* NaBeSb in P63/mmc, Se substituting for Sb, 1 in 8: HSE06 (remark: doubtful: it includes the strain energy of another functional's geometry) substitution energy E_sub -0.15 eV